Within HSEsol, Ca4CdO5 [C2/m, #12] is found to have a ΔEf of -2.71 eV/atom.

Within r2SCAN, W2AlB2 [Cmmm] is found to have a ΔEf of -0.30 eV/atom.

Within r2SCAN, the La3As2Se(010) surface [Immm, #71] is found to have a r2SCAN energy change on adsorption of CO without dissociation of -0.88 eV.

Within r2SCAN, Hf5Ru8Pt15B4 [P-6m2, #187] is found to have a density of 16.92 g/cc, an energy above the convex hull of competing phases of 108 meV per atom, an E_coh per atom of 6.70 eV/atom and a DOS at EF of 0.53 per eV per atom.

Cs4Na3CaSbTe3 [C2/m] was studied in HSE06, where its theoretical Eg^dir equals 2.10 eV and its theoretical band gap including spin-orbit coupling equals 1.97 eV.

the PtAg2(010) surface [Cmcm, #63] was studied in r²SCAN+rVV10, where its specific surface energy equals 1.66 J m-2.

NaCr4Tc(CO)20(C2HNF2)3(CN)F2 [P1, #1] was studied in r²SCAN+rVV10, where its density equals 2.11 g/cc, its energy above the convex hull of competing phases equals 514 meV per atom and its E_coh per atom equals 5.47 eV/atom.

weberite-type Y3TaO7 [C2221, #20] was studied in HSE06 (remark: with a line 83% as strong at 357 cm⁻¹), where its wavenumber of the strongest Raman band above 50 cm⁻¹ at the HSE06 level equals 803 cm-1.